amorphous In-Zn oxide (In:Zn = 5:1), O atom (neighbours In at 2.07 Å (which has 6 O), In at 2.07 Å (6 O), In at 2.15 Å (6 O)), defect-free, quenched sample 2 by r2SCAN ΔSCF (remark: not checked against measurements; a learned potential made the glass) -> O 1s binding energy relative to the average for oxygen in the defect-free film -0.22 eV
α-cristobalite SiO2(101) with 4.9 single silanols per nm², O atom (in a molecule with no bond to the surface; bonded to C and Si; one of 2 alike) of intact adsorbed (3-aminopropyl)triethoxysilane, coverage 0.61 per nm² by HSE06 ΔSCF on r2SCAN+rVV10 geometries (remark: not checked against measurements) -> core-level O 1s binding-energy shift (relative to O bonded to C and Si in gaseous APTES) 0.10 eV
amorphous-phase In2O3, O atom (neighbours In at 2.08 Å (which has 5 O), In at 2.11 Å (5 O), In at 2.24 Å (6 O), In at 2.29 Å (7 O); 2.52 Å from the defect) at interstitial H (charge -1; as H on metal; nearest metals In at 1.9 Å, In at 2.0 Å, In at 2.8 Å, In at 2.8 Å and In at 3.3 Å) by r2SCAN ΔSCF (remark: not checked against measurements; a learned potential made the glass; usually not the lowest form at this charge; without the cell's charged background, about 0.2 eV higher per unit of positive charge) -> O 1s binding energy relative to the average for oxygen in the defect-free film -0.47 eV
InGaZnO4 quenched into the amorphous state at 270 K ps⁻¹, O atom (of a hydroxyl; neighbours Ga at 1.85 Å (which has 4 O), Ga at 1.99 Å (5 O); H at 0.982 Å; 0.98 Å from the defect) at interstitial H (charge +1; as a hydroxyl; nearest metals Ga at 2.3 Å, Zn at 2.5 Å, Zn at 2.6 Å, Ga at 2.6 Å and Zn at 2.8 Å) by r2SCAN ΔSCF (remark: a learned potential made the glass; includes a lasting rearrangement of the glass; without the cell's charged background, about 0.2 eV higher per unit of positive charge) -> O 1s binding energy relative to the average for oxygen in the defect-free film 1.65 eV
amorphous In-Zn oxide (In:Zn = 1:5), O atom (neighbours Zn at 1.93 Å (which has 5 O), Zn at 1.94 Å (3 O), Zn at 2.03 Å (5 O), In at 2.17 Å (6 O); 3.0 Å from the defect) at an O vacancy holding one H (charge -1; as H on metal; the missing O was bonded to 4 Zn; nearest metals Zn at 1.8 Å, Zn at 1.9 Å, Zn at 2.4 Å, Zn at 2.6 Å and Zn at 3.2 Å) by HSE06 ΔSCF on r2SCAN geometries (remark: not checked against measurements; a learned potential made the glass; it may ionize in a larger cell; metals trap two of the electrons, and in HSE06 such forms are almost never as stable as charge +1; without the cell's charged background, about 0.2 eV higher per unit of positive charge) -> O 1s binding energy relative to the average for oxygen in the defect-free film -0.56 eV
4H-SiC (P63mc), O_i–Si_C center, 4H polytype, charge +2, on the C site with 4 Si at 1.88 to 1.90 Å, atom: O with 3 Si at 1.71 to 1.73 Å, part of the defect by r2SCAN ΔSCF (remark: such values missed their lab check) -> O 1s XPS chemical shift vs. O on the C site (q = +2) -0.80 eV, initial-state O 1s binding-energy shift with respect to the O_C defect with charge +2 -1.61 eV, final-state contribution to the O 1s core-level shift relative to O on the C site in charge state +2 0.81 eV
TiN(001)/a-HfO2/TiN(001) MIM structure with 5.2 added oxygen atoms per nm², O atom (bonded to 1 B at 1.42 Å, 1 Ti at 2.06 Å and 1 Hf at 2.12 Å; bonded to the added B; 1.9 Å into the amorphous HfO2 from the electrode's outer plane) at interstitial B (2.4 Å into the amorphous HfO2 from the electrode's outer plane) in a stack by r2SCAN ΔSCF (remark: atoms' shifts narrowly missed their lab check; one small model of the interface; the stack has a lower, rebuilt form; includes a wider rearrangement of the stack) -> ΔBE (O 1s, same atom, with defect minus without) 1.63 eV
HfO2/SiO2 on strained Si0.75Ge0.25(001) lattice-matched in plane to Si, O atom (bonded to 1 Si at 1.66 Å and 1 P at 1.66 Å with an angle of 152°; bonded to the added P; 0.1 Å into the Si0.75Ge0.25 from the Si0.75Ge0.25/SiO2 interface at the channel's upper face) at a Si dangling bond (backed by one Ge, one O and one Si) with P in place of the Si (charge 0; 0.5 Å into the Si0.75Ge0.25 from the Si0.75Ge0.25/SiO2 interface at the channel's upper face) in a stack by r2SCAN ΔSCF on HSE06 geometries (remark: atoms' shifts narrowly missed their lab check; one small model of the interface; the alloy is an ordered stand-in) -> ΔBE (O 1s, same atom, with defect minus without) 0.10 eV
Si(100)-(2×1):H with H–Si–Si–H dimers, O atom (in C5H6F3O2; bonded to H and C; donating an H bond to O) of reacted trifluoroacetylacetone (enol) (turned into C5H6F3O2 (with H from the slab, on Si)), surface coverage 0.85 nm⁻² by PBEsol ΔSCF on r2SCAN+rVV10 geometries (remark: not checked against measurements; other products may be lower) -> core-level O 1s binding-energy shift (relative to O bonded to C in gaseous Htfac) -0.51 eV
Si(110) with an overlayer of SiO2, O atom (bonded to 2 Si at 1.62 Å with an angle of 149°; 1.6 Å from the defect's centre; 1.8 Å into the amorphous SiO2 from the interface) at a Si dangling bond (backed by two O and one Si) (charge 0; spin moment 1 μB; 1.4 Å into the amorphous SiO2 from the interface) in a stack by r2SCAN ΔSCF on HSE06 geometries (remark: atoms' shifts narrowly missed their lab check; one small model of the interface; the mean of any spin-split line) -> ΔBE (O 1s, same atom, with defect minus without) -0.09 eV
amorphous Al2O3 on amorphous In3GaZn2O8, O atom (bonded to 1 H at 0.98 Å, 1 Zn at 1.95 Å and 1 In at 2.15 Å; bonded to the added H; 1.5 Å into the amorphous In3GaZn2O8 from the interface) at an O vacancy with added 2 H (charge +3; spin moment 1 μB; 1.9 Å into the amorphous In3GaZn2O8 from the interface) in a stack by HSE06 ΔSCF (remark: atoms' shifts narrowly missed their lab check; one small model of the interface; the mean of any spin-split line; includes a wider rearrangement of the stack; the passivant doesn't stay bonded at the defect) -> ΔBE (O 1s, same atom, with defect minus without) 2.37 eV
HfO2/In-terminated InP(001), O atom (bonded to 4 Hf at 2.17 to 2.28 Å; 1.7 Å into the amorphous HfO2 from the interface) in a stack by PBEsol ΔSCF on HSE06 geometries (remark: atoms' shifts narrowly missed their lab check; one small model of the interface) -> EB − ⟨EB⟩ for O 1s (average taken inside the amorphous HfO2) -0.07 eV, O 1s binding-energy shift in the initial-state approximation, referenced to the mean line inside the amorphous HfO2 layer 0.01 eV, electronic relaxation contribution to the O 1s BE shift from the average over interior oxygen atoms of the amorphous HfO2 -0.08 eV
orthorhombic Hf0.5Zr0.5O2 sandwiched between W(001) electrodes, O atom (bonded to 2 Hf at 2.03 to 2.29 Å and 1 Zr at 2.07 Å; 4.4 Å into the orthorhombic Hf0.5Zr0.5O2 from the electrode's outer plane that the polarization points away from) in a stack by PBEsol ΔSCF on r2SCAN geometries (remark: atoms' shifts narrowly missed their lab check; one small model of the interface; the shift's zero is unsure by a few tenths of an eV) -> O 1s binding energy shift with respect to the average peak position in orthorhombic Hf0.5Zr0.5O2 at 3–5.5 Å from the metal -0.30 eV, initial-state part of the O 1s shift (relative to the mean line 3 to 5.5 Å from the metal in the orthorhombic Hf0.5Zr0.5O2) -0.25 eV, final-state (screening) part of the O 1s shift (relative to the mean line 3 to 5.5 Å from the metal in the orthorhombic Hf0.5Zr0.5O2) -0.05 eV
amorphous indium gallium zinc oxide with an atomic ratio of In:Ga:Zn = 1:4:1, O atom (of a hydroxyl; neighbours Ga at 1.86 Å (which has 4 O), Zn at 2.02 Å (5 O); H at 0.969 Å; 0.97 Å from the defect) at interstitial H (charge +1; as a hydroxyl; nearest metals Ga at 2.3 Å, Zn at 2.5 Å, Ga at 2.5 Å, Ga at 2.5 Å and Zn at 2.8 Å) by LAK ΔSCF on r2SCAN geometries (remark: a learned potential made the glass; without the cell's charged background, about 0.2 eV higher per unit of positive charge) -> O 1s binding energy relative to the average for oxygen in the defect-free film 1.53 eV
amorphous indium gallium zinc oxide with an atomic ratio of In:Ga:Zn = 1:3:2, O atom (neighbours Ga at 1.85 Å (which has 4 O), Ga at 1.90 Å (4 O), Zn at 2.19 Å (5 O), Ga at 2.26 Å (5 O); 3.11 Å from the defect) at an O vacancy holding one H (charge -1; as H on metal; the missing O was bonded to 1 Ga and 3 Zn; nearest metals Ga at 1.6 Å, Zn at 1.6 Å, Ga at 2.0 Å, Ga at 3.2 Å and Ga at 3.3 Å) by LAK ΔSCF on r2SCAN geometries (remark: not checked against measurements; a learned potential made the glass; it may ionize in a larger cell; metals trap two of the electrons, and in HSE06 such forms are almost never as stable as charge +1; without the cell's charged background, about 0.2 eV higher per unit of positive charge) -> O 1s binding energy relative to the average for oxygen in the defect-free film -0.04 eV
non-crystalline Al2O3 layer over a non-crystalline InGaZnO4 underlayer, O atom (bonded to 1 Ga at 1.81 Å, 1 Zn at 1.88 Å and 1 In at 2.16 Å; 1.7 Å into the amorphous InGaZnO4 from the interface) in a stack by HSE06 ΔSCF (remark: atoms' shifts narrowly missed their lab check; one small model of the interface) -> EB − ⟨EB⟩ for O 1s (average taken inside the amorphous InGaZnO4) -0.69 eV